Simulation summary

* Mg2ZnBN3 (P63/mmc): r2SCAN meta-GGA hole effective mass mh* harmonically averaged over directions 0.474 m₀
* SrSnS2 (Amm2): TASK hole effective mass mh* harmonically averaged over directions 0.246 m₀